Simulation summary

Formula & Space group & System & Method & Strain-induced change in total energy [meV per atom] & Uniaxial tensile stress (negative in compression) [GPa] \\
\hline
spinel Mg$_{2}$SiO$_{4}$ & - & uniaxially strained by +1% along [001] & PET-OMAD-S+D3(BJ) (machine-learned potential) & 0.776 & 2.639 \\
Ti3AlN & Pm-3m & -1.5% uniaxial strain along [110] & MACE-MPA-0+D3(BJ) (machine-learned potential) & 2.608 & -4.180 \\